DFT results

When the Σ21 (4-21)[11-2] symmetric tilt grain boundary in diamond-cubic C is calculated with DFT (r2SCAN), the distance from the centre of the largest interstitial void to the nearest atomic nucleus is 1.82 angstrom.
When the Σ51 (551)[1-10] symmetric tilt grain boundary in CsCl-type IrAl is calculated with DFT (r2SCAN), the distance from the centre of the largest interstitial void to the nearest atomic nucleus is 2.23 angstrom.
We ran DFT (r2SCAN) on the asymmetric Σ3 [1-10] tilt boundary with (55-1) and (117) boundary planes in RuAl with the CsCl structure and found that its distance from the centre of the largest interstitial void to the nearest atomic nucleus is 2.10 angstrom.
When the (312) TB in C11b WSi2 is calculated with DFT (r2SCAN), the distance from the centre of the largest interstitial void to the nearest atomic nucleus is 2.21 angstrom.
When the WC-type WC (20-21) twin boundary is calculated with DFT (r2SCAN), the distance from the centre of the largest interstitial void to the nearest atomic nucleus is 1.90 angstrom.
When the MnP-type NiSi 113° (-1 0 2)/(0 2 -1) asymmetric GB is calculated with DFT (r2SCAN), the largest interstitial site radius, center to nearest nucleus is 2.19 angstrom.
We ran DFT (r2SCAN) on the Σ53 (950)[001] symmetric tilt grain boundary in fcc Al and found that its distance from the centre of the largest interstitial void to the nearest atomic nucleus is 2.36 angstrom.
We ran DFT (r2SCAN) on the asymmetric (-3 -2 3)/(-1 -3 8) interface between θ-CuAl2 grains misoriented by 32° and found that its largest interstitial site radius, center to nearest nucleus is 2.12 angstrom.
When the (401) twin domain boundary in β-Ga2O3 is calculated with DFT (r2SCAN), the distance from the centre of the largest interstitial void to the nearest atomic nucleus is 2.29 angstrom.
When the Σ21 (4-21)[11-2] symmetric tilt grain boundary in rock-salt HfN is calculated with DFT (r2SCAN), the distance from the centre of the largest interstitial void to the nearest atomic nucleus is 2.11 angstrom.
We ran DFT (r2SCAN) on the (32-53) twin boundary in WC-type TaN (remark: a lower structure may exist) and found that its distance from the centre of the largest interstitial void to the nearest atomic nucleus is 2.10 angstrom.
When the asymmetric 47° grain boundary (-3 7 -6)/(-3 1 -6) in C11b MoSi2 is calculated with DFT (r2SCAN) (remark: a lower structure may exist), the largest interstitial site radius, center to nearest nucleus is 2.20 angstrom.